DFT (PBEsol) predicts that the (010) face of monoclinic Cd3ZnSe3Te (Cm) (8.6 Å film) has an ionization potential (IP) of 5.7 eV.

HSE06@PBE gives the (010) surface of Al2GaPAs2 (Imm2) (17.8 Å film) an electron affinity (EA) of 4.0 eV.

r2SCAN meta-GGA gives neutral Sb on the P site (SbP) (site 4 of 5) in monoclinic B6P5Sb (Cm) (48-atom cell) a calculated largest spacing between adjacent energy levels near the Fermi level of 0.692 eV and a calculated E_gap (HOMO-LUMO) of 0.692 eV.

DFT (PBEsol) predicts that Mg2Cd4SSe5 (P1) has a harmonic mean of the directional hole effective masses of 0.368 m_e, a Hill-averaged shear modulus GH of 15.06 GPa, a Hill Young's modulus EH of 41.21 GPa, a frequency of the highest optical mode at Γ in the computed cell of 325.8 cm-1, a formation energy referenced to the P31m phases of Cd6SSe5 and Mg6SSe5 of 3.764 meV/atom and a νH of 0.368.

r²SCAN+SOC gives neutral interstitial Ca (Ca_i) in tetragonal Ca2Ag5Zn2 (P4/mmm) (36-atom cell, from the pure elements) (remark: doubtful: it includes the strain energy of another functional's geometry) a defect formation energy of 1.4 eV.

DFT (PBEsol) gives Tl2PdClBr3 (Amm2) a speed of sound (shear waves, polycrystal) of 1.177 km s⁻¹ and a Debye temperature (elastic) of 123.1 K.

PET-OMAD-S+D3(BJ) (machine-learned potential) predicts that monoclinic In3GaSe4 (Cm) has a bulk elastic modulus of 35 GPa.

r2SCAN meta-GGA gives the (001) face of orthorhombic Ta3Al (Cmcm) (7.0 Å film) an average nearest-neighbor distance ⟨dNN⟩ of 2.777 angstrom, a slab thickness between the outermost nuclei of 5.144 angstrom and a shortest nearest-neighbor distance of 2.739 angstrom.